First-principles data

formula & symmetry & system & method & remark & result \\
\hline
ScAgZn$_{2}$ & #225 & neutral Sc$_{Ag}$, simulation box of 32 atoms & DFT-PBEsol & - & density of states within about 0.4 eV of the Fermi energy 0.432 states/eV per atom \\
CoAg$_{2}$Al$_{2}$ & #107 & In$_{Al}$ (12-fold site), 1/10 substitution & DFT (LDA) & - & density of states within about 0.4 eV of the Fermi energy 0.548 states/eV per atom; spin polarisation of the electronic states near the Fermi level -8.75 %; total spin magnetic moment of the cell 1.9 Bohr magnetons; maximum atom-resolved spin moment 0.398 Bohr magnetons \\
Zr3NbCo8 & R3m & Ta substituting for Zr (next to 12 Co, 1 Nb and 3 Zr), 16.7% Ta & DFT-r2SCAN & - & density of states within about 0.4 eV of the Fermi energy 1.252 states/eV per atom \\
AgCuO$_{2}$ & #194 & - & HISS & - & density of states within about 0.4 eV of the Fermi energy 0.001 states/eV per atom; maximum atom-resolved spin moment 1.121 Bohr magnetons \\
Ti$_{8}$Al$_{7}$Ge & #71 & two solute atoms near each other & SOGGA & - & density of states within about 0.4 eV of the Fermi energy 0.845 states/eV per atom \\
PtAg5 & P-6m2 & Cu substituting for Ag (site 2 of 3), 1 in 20 & r2SCAN+SOC & doubtful & density of states within about 0.4 eV of the Fermi energy 0.341 states/eV per atom \\
PtPd$_{9}$Bi$_{2}$ & #123 & - & DFT-HSE06 & - & density of states within about 0.4 eV of the Fermi energy 0.551 states/eV per atom \\
HfTi$_{2}$C & #65 & neutral V$_{Ti}$, simulation box of 36 atoms & DFT-r2SCAN & - & density of states within about 0.4 eV of the Fermi energy 0.814 states/eV per atom \\
Sr$_{2}$TaTiNi$_{2}$As$_{4}$ & #21 & - & DFT-PBEsol & - & density of states within about 0.4 eV of the Fermi energy 0.639 states/eV per atom; G$_{Hill}$ 30.35 GPa; Hill-averaged Young's modulus 80.33 GPa; maximum zone-centre vibrational frequency of the computational cell 312.1 cm-1; SrTaNiAs$_{2}$–SrTiNiAs$_{2}$ mixing energy (I$\bar{4}$m2 endmembers as reference) -4.403 meV atom⁻¹; Poisson's ratio ν$_{H}$ in the Hill approximation 0.324 \\
CePtIn & P-62m & neutral In-on-Pt antisite (next to 6 Ce and 3 In), 27-atom cell & DFT-PBEsol & doubtful: the average over energy may be far from the value at the Fermi level itself, and can even change the other way & density of states within about 0.4 eV of the Fermi energy 3.497 states/eV per atom; spin polarisation of the electronic states near the Fermi level 18.79 % \\
Ti4Zn & I4/mmm & Nb substituting for Ti (next to 12 Ti), 1 in 20 & DFT-PBEsol & - & density of states within about 0.4 eV of the Fermi energy 1.211 states/eV per atom \\
Zr$_{4}$Co$_{7}$Ge$_{6}$ & #229 & Fe$_{Co}$ (6-fold site), 1/14 substitution & DFT-r2SCAN & - & density of states within about 0.4 eV of the Fermi energy 0.472 states/eV per atom \\
La$_{2}$Au$_{3}$ZnGa$_{4}$ & #115 & - & r2SCAN+SOC & - & density of states within about 0.4 eV of the Fermi energy 0.418 states/eV per atom \\
Al$_{4}$N$_{3}$P & #156 & Te$_{P}$, 1/4 substitution & TPSS & - & density of states within about 0.4 eV of the Fermi energy 0.101 states/eV per atom \\
ScNi$_{6}$P$_{4}$ & #187 & neutral V$_{Ni}$ (4-fold site), simulation box of 33 atoms & DFT-PBEsol & - & density of states within about 0.4 eV of the Fermi energy 0.537 states/eV per atom \\
Au2Cu13 & P-1 & Cd substituting for Au, 1 in 4 & DFT (LDA) & - & density of states within about 0.4 eV of the Fermi energy 0.288 states/eV per atom \\
Ru$_{6}$GeSi$_{5}$ & #47 & - & DFT (LDA) & - & density of states within about 0.4 eV of the Fermi energy 0.180 states/eV per atom \\
In$_{3}$Se$_{4}$ & - & free-standing 2D crystal & DFT-r2SCAN & - & density of states within about 0.4 eV of the Fermi energy 0.174 states/eV per atom \\
Ba3MgAg2 & P4/mmm & Au substituting for Ag, 1 in 8 & MS-PBEl & - & density of states within about 0.4 eV of the Fermi energy 0.873 states/eV per atom \\
Zr2TiMo3N6 & P312 & neutral Zr vacancy (site 1 of 2), 36-atom cell & HISS & - & density of states within about 0.4 eV of the Fermi energy 0.275 states/eV per atom \\
Ti$_{4}$InC$_{2}$P & #187 & Ta$_{Ti}$ (site 2 of 2), 1/16 substitution & DFT-HSE06 & - & density of states within about 0.4 eV of the Fermi energy 0.322 states/eV per atom \\
Sc$_{2}$NbSi$_{2}$ & #127 & - & DFT-HSE06 & - & density of states within about 0.4 eV of the Fermi energy 0.559 states/eV per atom \\
Cu$_{2}$In$_{3}$ & #164 & Zn$_{In}$ (11-fold site), 1/18 substitution & DFT-r2SCAN & - & density of states within about 0.4 eV of the Fermi energy 0.327 states/eV per atom \\
Y$_{5}$Si$_{3}$ & #193 & - & DFT-r2SCAN & - & density of states within about 0.4 eV of the Fermi energy 0.558 states/eV per atom \\
Hf$_{5}$Ga$_{2}$Sb & #69 & - & DFT-r2SCAN & - & density of states within about 0.4 eV of the Fermi energy 0.917 states/eV per atom \\
Hf2RhAl3 & R-3m & neutral Rh-on-Hf antisite, 24-atom cell & r2SCAN+SOC & - & density of states within about 0.4 eV of the Fermi energy 0.591 states/eV per atom \\
Ba2Mg4In3Ga & P-4m2 & - & HISS & - & density of states within about 0.4 eV of the Fermi energy 0.518 states/eV per atom \\
Co3Ni4Al7 & Pm & neutral Co vacancy (site 2 of 3), 28-atom cell & DFT-PBEsol & - & density of states within about 0.4 eV of the Fermi energy 0.527 states/eV per atom \\
LaAu5 & P6/mmm & Zn substituting for Au (6-fold site), 6.67% Zn & AM05 & - & density of states within about 0.4 eV of the Fermi energy 0.565 states/eV per atom \\
Co$_{2}$AlSi$_{2}$ & #164 & As$_{Co}$, As doping level: 16.7% & optB88-vdW & - & density of states within about 0.4 eV of the Fermi energy 0.349 states/eV per atom \\
ScZr3Rh12 & P4/mmm & neutral Zr-on-Rh antisite (site 4 of 5), 32-atom cell & DFT-r2SCAN & - & density of states within about 0.4 eV of the Fermi energy 0.760 states/eV per atom \\
W$_{2}$B & #140 & N$_{B}$, 1/8 substitution & DFT-r2SCAN & - & density of states within about 0.4 eV of the Fermi energy 0.501 states/eV per atom \\